Computed values

crystal	symmetry	case	theory	remark	result
diamond cubic Si	Fd-3m	Si–In defect pair (Si_{i}–In_{Si}), charge 0, spin 1/2, about Cs symmetry, nucleus: Si with 5 Si at 2.33 to 2.56 Å, 2.56 Å from the atom with the most spin, mean of 2 alike	r2SCAN on HSE06 geometries	probably depends on the cell's size	Voronoi spin population of the atom 0.027 electrons
gaseous C2H3Cl	-	name: chloroethylene	B2GP-PLYP-D3(BJ)//ωB97X-D3(BJ)	not checked against measurements; the ion is at best metastable	adiabatic electron affinity (optimised anion fragmented but still loosely held together) -0.11 eV
Mn in the core of the Σ13 (320)[001] STGB in FCC Cu	-	1.45 solute atoms per nm²	RPBE	the same calculation in r2SCAN missed its lab check	solute segregation energy from its most stable site in bulk Cu to the most favourable segregation site (negative for exothermic segregation) -0.28 eV
the transition state of the gas-phase silylation NiCl2 + Si2H6 → Ni(SiH3)Cl + SiH3Cl	-	triplet path	ωB97X-V	-	r_Ni–Cl (breaking bond) 2.34 Å; Mayer bond order (MBO) of the Ni–Cl bond being broken 0.51; r_Si–Si (bond being broken) 2.64 Å; Mayer bond order of the scissile Si–Si bond 0.48; forming Ni–Si bond length 2.45 Å; MBO of the forming Ni–Si bond 0.54
monoclinic HfO2	-	native Hf interstitial (Hf_{i}), charge +1, spin 1/2, about C1 symmetry, nucleus: O with 4 Hf at 2.11 to 2.25 Å, 3.35 Å from the atom with the most spin	HSE06	-	l = 1 component of the spin population in the atom's PAW sphere 0.012 electrons
monoclinic Hf0.5Zr0.5O2 (P21/c) alloyed with Sn at 6.25% of the metal sites	-	stress-free, one quasi-random Hf15Zr15Sn2O64 cell	r2SCAN+rVV10	-	effective coordination number of O 3.4; mean bond distance of O to its bonded neighbours 2.133 Å
the reaction CH3C(O)CCHC(CCH)CH(C)CH2* → CH2CH(C)C(CCH)CHC* + CH3CO* on Ru(10-15)	-	-	harmonic transition-state theory on RPBE//rev-vdW-DF2	-	log10(kf/s⁻¹) at 200 °C 6.6; log10(kf/s⁻¹) at 300 °C 7.7; log10(kf/s⁻¹) at 400 °C 8.5; log₁₀(k_−1/s⁻¹), reverse step, per site with θ = 1 for each reacting adsorbate, T = 300 °C 8.8
interstitial vanadium inside the layer in free-standing monolayer 2H-MoSe2	-	-	rev-vdW-DF2	not checked against measurements	zero-charge defect formation energy, bcc vanadium metal reservoir 2.77 eV
cubic Nb	Im-3m	unsupported (110) film with a thickness of 0.47 nm, made, 2 atomic layers, 300 K, current along [1-1-1]	r2SCAN	not checked against measurements	ballistic conductance divided by width (Gb/W) 10.1 G₀/nm; specific ballistic conductance Gb/A 1.67 ×10¹⁵ S/m²; ballistic conductance per area normalized to the bulk value 0.903; CRTA conductivity divided by the bulk value at identical τ 0.801
aqueous conversion of [RuF4(OH)2]²⁻ (octahedral, triplet) to [RuF4(OH)2]²⁻ (octahedral, singlet)	-	-	ωB97M-V/SMD//B3LYP-D4 with no outer waters	not checked against measurements	standard Gibbs energy change (ΔG°, 25 °C) 69.1 kJ mol⁻¹
wurtzite AlN	P6_3mc	Re dopant on an Al site (ReAl), in its lowest form at each charge	r2SCAN	not checked against measurements	(2+/+) thermodynamic transition level above the valence band edge 1.91 eV; pressure coefficient of the (+2/+1) charge transition level with respect to the valence band edge -7 meV/GPa; pressure dependence of the (+2/+1) level depth below EC, d(EC − ET)/dP 49 meV/GPa
tetragonal W2N	I4_1/amd	vacancies created by randomly removing N atoms, 3.1 per 100 lattice sites, or 9% of the N sites	LDA on PBEsol geometries	-	density of states at the Fermi level 0.51 states/(eV atom)
amorphous InGaZnO4 containing one interstitial H2 molecule	-	-	r2SCAN	a learned potential made the glass; not checked against measurements	σ of the lowest single-step Ea over void-adjacent sites (H2 → M–H + O–H, q = 0) 0.12 eV; SD of the minimum one-step H2 hopping barrier across sites bordering voids (charge state 0) 0.50 eV
the reaction AlH2* + CuCl* → AlH2Cl* + Cu* on Al-terminated θ-CuAl2(001)	-	-	harmonic transition-state theory on optB88-vdW//rev-vdW-DF2	the same calculation in rev-vdW-DF2 missed its lab check on barriers; the surface itself rearranges; the saddle is only one stage's, and another may be higher; DFT didn't follow the whole path	log₁₀(k_−1/s⁻¹), reverse step, per site with θ = 1 for each reacting adsorbate, T = 300 °C 9.6
H_i defect in amorphous In-Zn oxide, cation ratio In:Zn = 1:5	-	mean over 6 sites with 1 In + 2 Zn around the hydroxyl's O, Fermi level at the conduction band minimum, against ½H2	HSE06	a learned potential made the glass; not checked against measurements	energy required to form the defect in charge state +1 -0.91 eV
one Zn atom on free-standing graphene with a divacancy whose 4 rim atoms are replaced by N	-	where it lands, in a periodic sheet of 70 atoms	r2SCAN+rVV10	-	E_vac − EF on the atom's side 4.15 eV
α-cristobalite SiO2(101) with 2.4 OSiMe3 and 2.4 OH per nm²	-	Xe atom (no bond to the surface) of reacted XeF2 (split into Xe (with no bond to the surface), F (on Si) and CH3F (with CH3 from the slab, with no bond to the surface)), coverage 0.61 per nm²	r2SCAN ΔSCF on r2SCAN+rVV10 geometries	its lab check passed, but had no case like this; one of several forms of this termination; other products may be lower	Xe 3d5/2 core-level binding energy (CLBE, from the surface's pre-adsorption vacuum level, aligned to one measured peak) 675.20 eV
layered hexagonal Al0.67Sc0.33N doped with 8.33 cat% Ga, held flat	-	clamped to the wurtzite phase's (0001) plane at -2% biaxial strain, one quasi-random Al28Sc16Ga4N48 cell	r2SCAN+rVV10	-	effective coordination number of Al 3.2; mean bond distance of Al to its bonded neighbours 1.807 Å; effective coordination number of Sc 4.0; mean bond distance of Sc to its bonded neighbours 2.007 Å; effective coordination number of Ga 3.1; mean bond distance of Ga to its bonded neighbours 1.823 Å
2H-MoS2	P63/mmc	Ni on Mo's site, with the pure elements as reservoirs	rev-vdW-DF2 with HSE06 band edges	a lower state may be missing; not checked against measurements	energy of defect formation with the Fermi level at the gap centre 4.43 eV; stable charge state q at midgap EF -1 e
wurtzite ZnO alloyed with Mg at 16.7% of the cation sites	-	stress-free, one quasi-random Zn40Mg8O48 cell, lowest unconstrained path found for polarization reversal in 48 formula units	HSE06 on r2SCAN+rVV10 geometries	-	theoretical E_gap (at the transition state) 2.97 eV
reaction RhCp(CO)2(g) + 12 H2O(g) → Rh(s) + 7 CO2(g) + 29/2 H2(g)	-	-	CCSD(T) with measured sublimation enthalpies	-	enthalpy change of the reaction at 298 K 3.58 eV
initially clean GaN(10-10) with 3.0 adsorbed HF molecules per nm²	-	0.99 nm² cell	r2SCAN+rVV10	-	vacuum-level shift ΔE_vac from the unmodified surface, with the slab-interior potential as reference 1.16 eV
4H-SiC	-	interstitial W atom (W_{i}), net spin 1 μB at charge +1 and 0 μB at charge 0	r2SCAN	-	generalised configuration coordinate offset ΔQ between the +1 and 0 charge states 1.32 amu^½ Å; largest single-atom relaxation between charge states +1 and 0 0.10 Å
zinc-blende GaP	F-43m	interstitial H atom (H_{i}), charge -1, C3v symmetry, local vibrational mode: the highest of 2, mainly a stretch of Ga-H	PBEsol at r2SCAN's lattice	rough, as the stretch pulls hard on its neighbours	harmonic vibrational frequency (64-site supercell, single k-point) 1188 1/cm